Computed values

compound & space group & functional & remark & energy of formation [eV/atom] & experiment \\
\hline
LaCaPO & R-3m & r²SCAN & - & -2.32 & - \\
cubic ThRhAs & P-43m, cubic & SevenNet-l3i5 (machine-learned potential) & - & -0.56 & - \\
rhombohedral La$_{2}$PbTiO$_{6}$ & R3, rhombohedral & PBEsol & - & -2.91 & - \\
tetragonal SrWO$_{4}$ & I4$_{1}$/amd, tetragonal & LAK & - & -2.93 & SrWO4 (I41/a): formation enthalpy = -398.3 kcal/mol (298 K) \\
rhombohedral AsRhF$_{6}$ & R-3, rhombohedral & r²SCAN & - & -1.90 & - \\
CaMg3La2Ir4 & C222 & PBEsol & - & -0.35 & - \\
HfO2 & Pca21 & BLYP & doubtful: it includes the strain energy of another functional's geometry & -3.63 & HfO2 (phase not stated): formation enthalpy = -1113.5 kJ/mol, or -3.8469 eV/atom (298 K) \\
orthorhombic CuAsTe$_{3}$ & Cmc2$_{1}$, orthorhombic & vdW-DF3-opt2 & - & 0.06 & - \\
Rb2UF6 & P-62m & HSE06 & - & -3.63 & - \\
rhombohedral LaAu$_{2}$Sn & R-3m, rhombohedral & BEEF-vdW & doubtful: it includes the strain energy of another functional's geometry & -0.69 & - \\
tetragonal HfPdMn & I4mm, tetragonal & r²SCAN & not the ground state & -0.45 & - \\
orthorhombic ordered Ba$_{0.75}$Ca$_{0.25}$S & Pmma, orthorhombic & PBEsol & - & -2.10 & - \\